DFT-HSE06 run on Pd2Ni2AgIn5 (space group No. 156) finished: calculated electronic band gap = 0.00 eV
HISS run on Y3NiIn2Ga3 (space group No. 189), (10-10) surface, 18.4 Å film finished: calculated electronic band gap = 0.00 eV
DFT-PBEsol run on Ba2PtPd (space group P21/m), (100) surface, 17.1 Å film finished: calculated electronic band gap = 0.00 eV
DFT-HSE06 run on TiCo (space group No. 62) finished: calculated electronic band gap = 0.00 eV [experiment: TiCo (Pm-3m): band gap 0 eV (a metal, no gap)]